Simulation summary

Crystal & System & Functional & Remark & Transition-state energy (relative to the separated reactants) [eV] & Reaction energy (from the separated reactants to the adsorbed products) [eV] \\
\hline
amorphous SiO$_{2}$ surface bearing 4.1 OH groups per nm² & reaction O-[C4H12NSi]* + MoOCl4 → O-MoCl4(O[C4H12NSi])* at a full inhibitor layer of bis(dimethylamino)dimethylsilane (bound by SiMe2(NMe2)2 + H* → SiC4H12N* + C2H7N; 2.1 per nm²), surface cell area 1.45 nm² & r2SCAN+rVV10 & not checked against measurements; one patch of a glass that a learned potential made; the slab has a lower form & 1.20 & -0.03 \\